* LaIrP (P213): DFT-r2SCAN mean Bader charge (La) 1.58 e, mean Bader charge (Ir) -0.99 e, mean Bader charge (P) -0.59 e
* Sc2Cu4Ga3 (Cmce): DFT-r2SCAN mean Bader charge (Sc) 1.56 e, mean Bader charge (Cu) -0.60 e, mean Bader charge (Ga) -0.24 e
* CoMnFe(PO4)3 (Pm): r2SCAN+U mean Bader charge (Co) 1.84 e, mean Bader charge (Mn) 1.94 e, mean Bader charge (Fe) 2.03 e, mean Bader charge (P) 3.88 e, mean Bader charge (O) -1.45 e
* Sc2Rh4GeSi (Amm2): DFT-r2SCAN mean Bader charge (Sc) 1.61 e, mean Bader charge (Rh) -0.96 e, mean Bader charge (Ge) 0.07 e, mean Bader charge (Si) 0.53 e
* SnSO4 (P21/c): DFT-r2SCAN mean Bader charge (Sn) 1.58 e, mean Bader charge (S) 4.07 e, mean Bader charge (O) -1.41 e
* BaLa2Co3O9 (P-3): r2SCAN+U mean Bader charge (Ba) 1.57 e, mean Bader charge (La) 2.18 e, mean Bader charge (Co) 1.58 e, mean Bader charge (O) -1.19 e
* ScRhCu2 (I4/mmm): DFT-r2SCAN mean Bader charge (Sc) 1.54 e, mean Bader charge (Rh) -0.99 e, mean Bader charge (Cu) -0.27 e
* Sr2CoMnO6 (I4/mmm): r2SCAN+U mean Bader charge (Sr) 1.63 e, mean Bader charge (Co) 1.77 e, mean Bader charge (Mn) 1.98 e, mean Bader charge (O) -1.17 e
* MnRhAl2 (P4/mmm): DFT-r2SCAN mean Bader charge (Mn) -0.42 e, mean Bader charge (Rh) -2.60 e, mean Bader charge (Al) 1.51 e
* CsZn4(BO3)3 (P2/c): DFT-r2SCAN mean Bader charge (Cs) 0.89 e, mean Bader charge (Zn) 1.36 e, mean Bader charge (B) 2.41 e, mean Bader charge (O) -1.51 e
* Ni2PtS6 (C2/m): r2SCAN+rVV10 mean Bader charge (Ni) 0.75 e, mean Bader charge (Pt) 0.54 e, mean Bader charge (S) -0.34 e
* Y4Zn3Sn (R-3m): DFT-r2SCAN mean Bader charge (Y) 1.46 e, mean Bader charge (Zn) -1.32 e, mean Bader charge (Sn) -1.88 e
* Na2CdPuSe4 (P2/m): r2SCAN+rVV10 mean Bader charge (Na) 0.85 e, mean Bader charge (Cd) 0.90 e, mean Bader charge (Pu) 1.84 e, mean Bader charge (Se) -1.11 e
* Cs2TlLuF6 (Fm-3m): DFT-r2SCAN mean Bader charge (Cs) 0.92 e, mean Bader charge (Tl) 0.88 e, mean Bader charge (Lu) 2.32 e, mean Bader charge (F) -0.84 e
* KNiAsO4 (R-3): r2SCAN+U mean Bader charge (K) 0.87 e, mean Bader charge (Ni) 1.39 e, mean Bader charge (As) 2.78 e, mean Bader charge (O) -1.26 e
* Rb2U2HfSe6 (C2/m): r2SCAN+rVV10 mean Bader charge (Rb) 0.81 e, mean Bader charge (U) 1.84 e, mean Bader charge (Hf) 2.07 e, mean Bader charge (Se) -1.23 e
* AmIrIn (P-62m): DFT-r2SCAN mean Bader charge (Am) 1.21 e, mean Bader charge (Ir) -1.52 e, mean Bader charge (In) 0.31 e
* Cs3Ag2PdBr9 (P-3m1): r2SCAN+rVV10 mean Bader charge (Cs) 0.85 e, mean Bader charge (Ag) 0.62 e, mean Bader charge (Pd) 0.63 e, mean Bader charge (Br) -0.49 e
* Ca2FeH6 (Fm-3m): DFT-r2SCAN mean Bader charge (Ca) 1.49 e, mean Bader charge (Fe) 0.34 e, mean Bader charge (H) -0.55 e
* La2PdZn4Si3 (P-4m2): DFT-r2SCAN mean Bader charge (La) 1.51 e, mean Bader charge (Pd) -0.81 e, mean Bader charge (Zn) 0.00 e, mean Bader charge (Si) -0.74 e
* Sb2Te2Se (R3m): r2SCAN+rVV10 mean Bader charge (Sb) 0.72 e, mean Bader charge (Te) -0.40 e, mean Bader charge (Se) -0.64 e
* K2ZnPH (P21/m): DFT-r2SCAN mean Bader charge (K) 0.77 e, mean Bader charge (Zn) 0.43 e, mean Bader charge (P) -1.39 e, mean Bader charge (H) -0.59 e
* SrMgP2O7 (P21/c): DFT-r2SCAN mean Bader charge (Sr) 1.71 e, mean Bader charge (Mg) 1.78 e, mean Bader charge (P) 3.88 e, mean Bader charge (O) -1.61 e
* Hf4Co3Ru (I4/mmm): DFT-r2SCAN mean Bader charge (Hf) 1.42 e, mean Bader charge (Co) -1.25 e, mean Bader charge (Ru) -1.96 e